According to MACE-MPA-0 (machine-learned potential), CaLaCd2Si2 (Imm2, #44) (remark: doubtful: the cell and its end members may not have kept one structure) has an E_mix (ref. LaCdSi and CaCdSi, both P63/mmc) of 4.329 meV per atom.